Calculated properties

transition-state theory on optB88-vdW//r2SCAN+rVV10 gives the reaction O-H* + HfCl4 → O-HfCl3* + HCl at a full inhibitor layer of butyl(dimethylamino)dimethylsilane (bound by SiMe2(nBu)(NMe2) + H* → SiC6H15* + C2H7N; 2.5 per nm²), less one molecule per cell, on amorphous HfO2 film surface with an areal OH density of 6.7/nm² (1.19 nm² cell, gas at 10 Pa) (remark: not checked against measurements; one patch of a glass that a learned potential made; with estimated vibrations) a log10 of the net rate per site in s⁻¹ at 150 °C, for this reaction in the absence of competing ones of 1.4, a log10 of the net rate per site in s⁻¹ at 250 °C, for this reaction in the absence of competing ones of 3.5 and a log10 of the net rate per site in s⁻¹ at 350 °C, for this reaction in the absence of competing ones of 4.0.

transition-state theory on optB88-vdW//r2SCAN+rVV10 predicts that the reaction Ru(dmpd)2 → C14H21Ru* + H* (by C-H scission; Ru(dmpd)2 = bis(2,4-dimethylpentadienyl)ruthenium) at a full inhibitor layer of (dimethylamino)trimethylsilane (bound by SiMe3(NMe2) → SiC5H14N* + ½ H2; 1.9 per nm²) on bare Ru(0001) (1.57 nm² cell, gas at 10 Pa) (remark: not checked against measurements; an unconfirmed saddle; the inhibitors move aside, over an unknown barrier; with estimated vibrations) has an activation energy for reaction out of the adsorbed state from the Arrhenius equation at 250 °C of 1.30 eV and a log10 of the rate constant from the adsorbed state in s⁻¹ at 250 °C of -0.1.

r2SCAN+rVV10 predicts that the reaction [C6H6N]* + Si(NCO)4 → NCO* + [C6H6N]Si(NCO)3 at a full inhibitor layer of aniline (bound by aniline → C6H6N* + ½ H2; 5.4 per nm²) on Cu (111), bare (1.48 nm² cell) (remark: a surface atom is drawn up, over an unknown barrier; an unconfirmed saddle) has a shorter forming-or-breaking Si-N distance at the TS of 1.73 Å, a d_long(Si-N) of the reacting pairs at the TS of 2.68 Å, a shorter forming-or-breaking N-Cu distance at the TS of 1.93 Å and a d_long(N-Cu) of the reacting pairs at the TS of 2.17 Å.

r2SCAN+rVV10 predicts that the reaction N-H* + MoF6 → N-MoF5* + HF on TiN(111), with a full layer of NH in the places of the next N (0.93 nm² cell) has a H–F separation at the saddle point for the bond that forms of 1.09 Å, a Mo–N separation at the saddle point for the bond that forms of 2.34 Å, a dTS(N–H) of the bond cleaved in the reaction of 1.42 Å and a lower bound on the imaginary frequency along the reaction coordinate at the transition state of 537 cm⁻¹.

transition-state theory on rev-vdW-DF2//r2SCAN+rVV10 gives the reaction C6H9* + H2O → BuCCH + OH* at a full inhibitor layer of 1-hexyne (bound by BuCCH → C6H9* + ½ H2; 5.4 per nm²) on W (110), bare (1.48 nm² cell, gas at 10 Pa) (remark: r2SCAN+rVV10 missed its lab check on layers' densities and losses; with estimated vibrations) a log10 of the rate constant from the adsorbed state in s⁻¹ at 250 °C of 8.5.

rev-vdW-DF2//r2SCAN+rVV10 gives TiBr4 adsorbed on a full inhibitor layer of (dimethylamino)trimethylsilane (bound by SiMe3(NMe2) + H* → SiC3H9* + C2H7N; 2.8 per nm²) on amorphous SiO2 with 4.1 OH per nm² (1.45 nm² cell) (remark: not checked against measurements; one patch of a glass that a learned potential made; the slab has a lower form) an energy change on adsorption of the intact molecule (negative if bound) of -0.41 eV.